DFT results

With HSE06, we obtain for tetragonal BeCaO$_{2}$ [I-42d, #122] ((001) biaxial strain, ε = +0.5%) a volume per atom of 10.2 Å^3/atom.
With HSE06, we obtain for NaSc2BiO6 [R3] an electron effective mass m* of 0.70 m_0.
Calculations on Fr3KBr4 [Cmmm] (+3% uniaxial strain along [010], other dimensions held) with r2SCAN yield a computed min. direct gap of 4.344 eV.
With r2SCAN, we obtain for orthorhombic TaPd$_{3}$Si$_{5}$ [Imm2, #44] a formation energy per atom of -0.12 eV atom⁻¹.
Calculations on cubic HfNi$_{4}$Au [F-43m, #216] with AM05 yield a mean density of states in a window of roughly ±0.2 eV centred on E$_{F}$ of 0.636 states/eV per atom.
Calculations on trigonal Ti$_{6}$O [P-31m, #162] ((11-20) biaxial strain, ε = -2.4%) with PET-MAD-S 1.6 (machine-learned potential) yield a strain energy E$_{s}$ of 11.91 meV per atom and a ⟨σ$_{∥}$⟩ (tension positive) of -5.261 GPa.
Calculations on MgCdZn2S4 [R3m] (-1.5% biaxial strain in the (0001) plane) with TASK yield a computed band-gap energy of 3.25 eV.
With PET-MAD-S 1.6+D3(BJ) (machine-learned potential), we obtain for CI3F [Pnma] a volume per atom of 30.5 Å^3/atom.
Calculations on tetragonal Y$_{2}$AgCd [P4/mmm, #123] ((001) biaxial strain, ε = +3.6%) with MACE-MPA-0 (machine-learned potential) yield a strain energy E$_{s}$ of 14.95 meV per atom and a ⟨σ$_{∥}$⟩ (tension positive) of 2.669 GPa.
Calculations on trigonal NaCuFeTeSe [P3m1, #156] with PET-OMat-S (machine-learned potential) yield a G$_{Hill}$ of 15.96 GPa, a VRH Young's modulus of 41.74 GPa, an elastic stiffness c11 of 63.65 GPa, an elastic stiffness c12 of 27.27 GPa, an elastic stiffness c13 of 22.51 GPa and an elastic stiffness c33 of 55.43 GPa.
With HSE06, we obtain for Ba5Bi4 [Cmce] a computed band-gap energy of 0.46 eV.
Calculations on monoclinic C$_{5}$H$_{5}$NO$_{3}$S [P2$_{1}$/c, #14] (P = 6 GPa) with rVV10 yield an electron effective mass m* of 1.66 m_0.
With r2SCAN, we obtain for hexagonal BaPdS$_{3}$ [P6$_{3}$/mmc, #194] a density of 4.847 g/cm3, an average distance from each atom to its closest neighbor of 2.588 Å, a unit-cell edge length a of 6.681 Å, a cell length c of 6.025 Å and an avg. NN distance at the S site (2 neighbors) of 2.400 Å.
With PET-MAD-S 1.6 (machine-learned potential), we obtain for tetragonal Al$_{5}$SiS$_{4}$ [I4/m, #87] (P = 12 GPa) a volume per atom of 15.0 Å^3/atom.
With PET-OMAD-S (machine-learned potential), we obtain for cubic Mo$_{3}$Ag [Pm-3n, #223] a longitudinal sound speed in the polycrystalline material of 5.638 km/s, an aggregate shear-wave velocity V$_{S}$ of 2.661 km/s and a Debye temperature Θ$_{D}$ from the average sound velocity of 358.1 K.
Calculations on tetragonal V$_{3}$Pd$_{2}$Pt [P4/mmm, #123] with mBEEF (remark: doubtful: the pseudopotential, basis or grid may have caused an error) yield a mean density of states in a window of roughly ±0.2 eV centred on E$_{F}$ of 0.723 states/eV per atom.
With optB88-vdW, we obtain for rhombohedral Ti$_{2}$FeN [R-3m, #166] a volume per atom of 11.7 Å^3/atom.
Calculations on rhombohedral MgAl$_{2}$GeO$_{6}$ [R-3, #148] with PBEsol yield a bulk modulus B of 142 GPa.
With HSE06, we obtain for tetragonal TaPd$_{6}$Zn [P4/mmm, #123] (P = 6 GPa) a volume per atom of 14.5 Å^3/atom.
With r2SCAN, we obtain for orthorhombic Mg$_{5}$Zn [Amm2, #38] a formation energy per atom of 0.01 eV atom⁻¹.
Calculations on Hg2ZnS3 [P-3m1] with PET-OMAD-S (machine-learned potential) yield a volume per atom of 18.7 Å^3/atom.
Calculations on a two-dimensional structure of Ge3TeSeS4 (on the lattice of Sn3TeSeS4) with r2SCAN (remark: doubtful) yield an E$_{vac}$ − E$_{VBM}$ of 6.33 eV.
Calculations on tetragonal ordered Hg$_{0.5}$Cd$_{0.5}$Se$_{0.5}$Te$_{0.5}$ [P-4m2, #115] (Pmm2 configuration, 33% heteroatomic pairs) with PBEsol yield a relative energy vs. P-4m2 ordering of 0.014 meV per atom.
Calculations on monoclinic MoTi$_{3}$S$_{6}$Se$_{2}$ [C2/m, #12] with PBEsol yield a mean density of states in a window of roughly ±0.4 eV centred on E$_{F}$ of 0.455 states/eV per atom.
Calculations on CrSiO3 [No. 51] (on the lattice of ZnSiO3) with rev-vdW-DF2 yield an electron effective mass m* of 0.60 m_0.
With r2SCAN, we obtain for tetragonal HfGeN$_{2}$O [I4mm, #107] an electron effective mass m* of 0.20 m_0.
With PBEsol, we obtain for cubic NaSrGeNbO$_{6}$ [F-43m, #216] (remark: doubtful) a reciprocal of the direction-averaged inverse hole effective mass of 1.327 m_0.
With PBEsol, we obtain for Ni3Pd6Sn2Bi [P3m1] a volume per atom of 15.1 Å^3/atom.
With r2SCAN, we obtain for tetragonal MgAu$_{2}$SiSe$_{4}$ [I-42m, #121] a computed band-gap energy of 0.26 eV.
Calculations on orthorhombic BaPdRhGe$_{2}$ [F222, #22] (I-4m2 ordering) with r2SCAN yield a density of 7.429 g/cm3 and an average distance from each atom to its closest neighbor of 2.658 Å.
Calculations on cubic Ni$_{2}$AgS$_{4}$ [Fd-3m, #227] with PBEsol+DMFT yield a maximum long-time d-shell magnetic moment in the paramagnetic phase of 0.196 Bohr magnetons, an instantaneous d-shell moment (maximum over sites) of 1.137 Bohr magnetons and a quasiparticle mass enhancement of 1.241.
Calculations on tetragonal CaAgBr$_{4}$ [I4/mcm, #140] with r2SCAN yield a mean density of states in a window of roughly ±0.4 eV centred on E$_{F}$ of 0.352 states/eV per atom.